Simulation summary

GdScCu4 (space group P21/m, no. 11) | HSE06 hybrid DFT (remark: doubtful: it includes the strain energy of another functional's geometry) | energy difference ΔE with respect to the Pmna ordered configuration -0.731 meV per atom